Calculated properties

Task: estimate the r²SCAN result for Li2Cu2NpSe4 (C2/m).
Answer: Li-site Vzz 0.146 ×10²¹ V/m², ηQ(Li) 0.07, abs(CQ) for Li 0.142 MHz, highest ν_NQR(Li) 0.071 MHz, Cu-site Vzz -0.91 ×10²¹ V/m² and ηQ(Cu) 0.99

Task: estimate the r²SCAN result for SrIrO3 (No. 15).
Answer: Sr-site Vzz 4.56 ×10²¹ V/m², ηQ(Sr) 0.45, abs(CQ) for Sr 33.6 MHz and highest ν_NQR(Sr) 5.51 MHz

Q: What does r²SCAN give for UCoSiC (No. 129)?
A: The Co-site Vzz is -1.33 ×10²¹ V/m², the ηQ(Co) is 0.19, the abs(CQ) for Co is 13.5 MHz, the highest ν_NQR(Co) is 2.88 MHz, the Si-site Vzz is -0.61 ×10²¹ V/m² and the ηQ(Si) is 0.51.

Task: estimate the r²SCAN result for BaPdGa (No. 198).
Answer: Ba-site Vzz -2.84 ×10²¹ V/m², ηQ(Ba) 0.00, abs(CQ) for Ba 16.2 MHz, highest ν_NQR(Ba) 8.10 MHz, Pd-site Vzz 10.9 ×10²¹ V/m² and ηQ(Pd) 0.00

Q: What does r²SCAN give for Mg3Ru2Ga3 (P-62m)?
A: The Mg-site Vzz is 1.87 ×10²¹ V/m², the ηQ(Mg) is 0.31, the abs(CQ) for Mg is 9.01 MHz, the highest ν_NQR(Mg) is 2.66 MHz, the Ru-site Vzz is -3.58 ×10²¹ V/m² and the ηQ(Ru) is 0.00.

Q: What does r²SCAN give for Ca3Mg4Ag4 (No. 71)?
A: The Mg-site Vzz is -0.53 ×10²¹ V/m², the ηQ(Mg) is 0.01, the abs(CQ) for Mg is 2.55 MHz and the highest ν_NQR(Mg) is 0.764 MHz.

Q: What does r2SCAN+rVV10 give for C24H18N4O6PdS2 (No. 2)?
A: The S-site Vzz is 3.10 ×10²¹ V/m², the ηQ(S) is 0.24, the abs(CQ) for S is 5.20 MHz and the highest ν_NQR(S) is 2.63 MHz.

Task: estimate the r²SCAN result for Ca2Sn (No. 194).
Answer: Sn-site Vzz 3.79 ×10²¹ V/m² and ηQ(Sn) 0.00

Q: What does r²SCAN give for Sc2TaRu3 (No. 123)?
A: The Sc-site Vzz is 0.01 ×10²¹ V/m², the Ta-site Vzz is 1.35 ×10²¹ V/m², the ηQ(Ta) is 0.00, the abs(CQ) for Ta is 103 MHz and the highest ν_NQR(Ta) is 22.1 MHz.

Task: estimate the r²SCAN result for Ti5Pd5Cu2 (No. 12).
Answer: Cu-site Vzz 1.99 ×10²¹ V/m², ηQ(Cu) 0.74, abs(CQ) for Cu 10.6 MHz and highest ν_NQR(Cu) 5.76 MHz

Task: estimate the r²SCAN result for ScNiAs (No. 186).
Answer: Sc-site Vzz 0.57 ×10²¹ V/m², ηQ(Sc) 0.00, abs(CQ) for Sc 3.04 MHz, highest ν_NQR(Sc) 0.652 MHz, Ni-site Vzz -0.99 ×10²¹ V/m² and ηQ(Ni) 0.00

Q: What does r²SCAN give for Ba3TeO6 (Fm-3m)?
A: The Te-site Vzz is 0.00 ×10²¹ V/m², the O-site Vzz is 8.15 ×10²¹ V/m², the ηQ(O) is 0.00, the abs(CQ) for O is 5.05 MHz and the highest ν_NQR(O) is 1.51 MHz.

Task: estimate the r²SCAN result for Na2GeOS2 (Cmc21).
Answer: S-site Vzz 16.1 ×10²¹ V/m², ηQ(S) 0.01, abs(CQ) for S 27.0 MHz and highest ν_NQR(S) 13.5 MHz

Task: estimate the r²SCAN result for NbMnRh6 (P4/mmm).
Answer: Nb-site Vzz -1.74 ×10²¹ V/m², ηQ(Nb) 0.06, abs(CQ) for Nb 13.5 MHz, highest ν_NQR(Nb) 2.25 MHz, Mn-site Vzz -0.32 ×10²¹ V/m² and ηQ(Mn) 0.07

Task: estimate the r²SCAN result for BaPd4Ag8 (I4/mmm).
Answer: Ba-site Vzz 1.43 ×10²¹ V/m², ηQ(Ba) 0.00, abs(CQ) for Ba 8.14 MHz, highest ν_NQR(Ba) 4.07 MHz, Pd-site Vzz -6.18 ×10²¹ V/m² and ηQ(Pd) 0.99

Q: What does r²SCAN give for V2WB6 (No. 191)?
A: The B-site Vzz is 0.24 ×10²¹ V/m², the ηQ(B) is 0.70, the abs(CQ) for B is 0.238 MHz and the highest ν_NQR(B) is 0.128 MHz.